Calculated properties

r2SCAN+rVV10 on rescaled rev-vdW-DF2 geometries predicts that a single S-for-Mo substitution 5.0 Å under the terminating Si plane of tetragonal MoSi2(112) (S relaxes off the site) (remark: the same calculation in rev-vdW-DF2 missed its lab check on pure metals) has a substitution energy (S taken from gaseous H2S minus H2, Mo returned to solid Mo) of 5.31 eV.
r2SCAN+rVV10 on rescaled rev-vdW-DF2 geometries predicts that C in place of one Ru atom in the top plane of the stepped Ru(10-15) surface (C relaxes off the site) (remark: the same calculation in rev-vdW-DF2 missed its lab check on pure metals) has a substitution energy (C taken from gaseous CH4 minus 2 H2, Ru returned to solid Ru) of 2.15 eV and a segregation energy (from the like site 3.9 Å deep, negative if this site is favored) of -2.35 eV.